Calculated properties

an isolated pair of neutral Rb and Y atoms, lowest electronic state found, spin-unrestricted by scalar-relativistic CCSD(T) (remark: unlike r2SCAN's) -> N↑ − N↓ at 0.3 Å separation 2, N↑ − N↓ at 0.9 Å separation 0.00, N↑ − N↓ at 1.2 Å separation 2, N↑ − N↓ at 1.3 Å separation 2, N↑ − N↓ at 1.4 Å separation 2, N↑ − N↓ at 1.5 Å separation 2
carbon–iodine neutral-atom pair in isolation, spin treatment: unrestricted, state: lowest found by scalar-relativistic r2SCAN -> N↑ − N↓ at 1.1 Å separation 1, N↑ − N↓ at 1.2 Å separation 1, N↑ − N↓ at 1.3 Å separation 1, N↑ − N↓ at 1.4 Å separation 1, N↑ − N↓ at 1.5 Å separation 1, N↑ − N↓ at 1.6 Å separation 1
hydrogen–lead neutral-atom pair in isolation, spin treatment: unrestricted, state: lowest found by scalar-relativistic ωB97M-V (remark: unlike r2SCAN's) -> N↑ − N↓ at 0.8 Å separation 1
cobalt–bismuth neutral-atom pair in isolation, spin treatment: unrestricted, state: lowest found by scalar-relativistic MP2 (remark: less sure, as one determinant describes the pair poorly; unlike r2SCAN's) -> N↑ − N↓ at 1.8 Å separation 4, N↑ − N↓ at 2 Å separation 4
an isolated pair of neutral Ru and Te atoms, lowest electronic state found, spin-unrestricted by scalar-relativistic ωB97M-V (remark: unlike r2SCAN's) -> N↑ − N↓ at 1.4 Å separation 2
zinc–rhodium neutral-atom pair in isolation, spin treatment: unrestricted, state: lowest found by scalar-relativistic r2SCAN -> N↑ − N↓ at 1.3 Å separation 1, N↑ − N↓ at 1.4 Å separation 1, N↑ − N↓ at 1.5 Å separation 1, N↑ − N↓ at 1.6 Å separation 1, N↑ − N↓ at 1.8 Å separation 1, N↑ − N↓ at 2 Å separation 1
potassium–barium neutral-atom pair in isolation, spin treatment: unrestricted, state: lowest found by scalar-relativistic r2SCAN -> N↑ − N↓ at 0.25 Å separation 1, N↑ − N↓ at 0.4 Å separation 1, N↑ − N↓ at 0.45 Å separation 1, N↑ − N↓ at 0.5 Å separation 1, N↑ − N↓ at 0.6 Å separation 1, N↑ − N↓ at 0.7 Å separation 1
technetium–lead neutral-atom pair in isolation, spin treatment: unrestricted, state: lowest found by scalar-relativistic ωB97M-V (remark: unlike r2SCAN's) -> N↑ − N↓ at 1.6 Å separation 1